Formula & Space group & observed & Theory & Remark & Result \\
\hline
SnSe₂/PtSe₂ van der Waals heterostructure & - & - & r2SCAN+rVV10 & - & interlayer adhesion energy 13.8 meV/Å²; d_int 3.44 Å; interface dipole -0.0532 eV \\
cubic ZnS (110)/cubic RuS₂ (100) interface & - & - & r2SCAN+rVV10 with HSE06 band edges & - & valence band offset of ZnS with respect to RuS₂ -0.413 eV; conduction band offset of ZnS with respect to RuS₂ 1.24 eV \\
orthorhombic CuSe₂ (001)/orthorhombic AlGaN₂ (010) [wurtzite (10-10)] interface & - & - & r2SCAN+rVV10 & - & minimum distance across the interface d_min 1.98 Å; interface dipole 1.41 eV \\
tetragonal CaMoO₄ (101)/monoclinic BiVO₄ (111̄) interface, fit 2 & - & - & r2SCAN+rVV10 with HSE06 band edges & - & valence band offset of CaMoO₄ with respect to BiVO₄ -1.07 eV; conduction band offset of CaMoO₄ with respect to BiVO₄ 0.610 eV \\
W₀.₂₅Mo₀.₇₅Se₂/PbI₂ van der Waals heterostructure & - & - & r2SCAN+rVV10 with HSE06 band edges & this method failed a lab check: barrier for holes & valence band offset of PbI2 with respect to W0.25Mo0.75Se2 -1.26 eV \\
PdInSn & Fmmm & - & DFT-r2SCAN & - & magnetization M 0.00 μB per atom \\
film of tetragonal MoO₂ (100) on rhombohedral Al₂O₃ (0001) & - & - & r2SCAN+rVV10 with HSE06 band edges & this method failed a lab check: a barrier's change between two metals on one substrate & Schottky barrier to the conduction band 6.59 eV; Schottky barrier to the valence band 1.61 eV \\
B₆P & R3̄m & band gap = 3.3 eV (300 K, indirect) & DFT-HSE06 & - & computed bandgap energy 3.20 eV \\
Be₅Zn₇AsP₇ & P4̄m2 & - & DFT-r2SCAN & - & bulk modulus B 84 GPa \\
LaNi₃In₂ & P6/mmm & - & DFT-r2SCAN & the crystal is unstable & energy liberated by reaction with solid Al 2.79 eV per Al atom \\
HfTa3N6 & P21/m & - & r2SCAN+rVV10 & - & work of adhesion to Cu(001) (r2SCAN+rVV10) 1.51 J m-2 \\
cubic Pt (100)/cubic KCl (100) interface & - & - & r2SCAN+rVV10 & - & minimum distance across the interface d_min 2.49 Å; interface dipole 2.02 eV \\